compound & space group & case & theory & remark & position of the first maximum in the first derivative of the full-core-hole Si K-edge XAS spectrum [eV] & energy of the first absorption maximum at the silicon K edge in the full-core-hole (FCH) approximation [eV] & Si K-edge XAS energy at maximum intensity, E$_{max}$ (FCH) [eV] \\
\hline
Co3 Si1 & Cmcm & element: Si, hole: whole & r2SCAN, with a whole hole & may be 1 to 2 eV off in a magnet with no gap & 1839.7 & 1844.7 & 1844.7 \\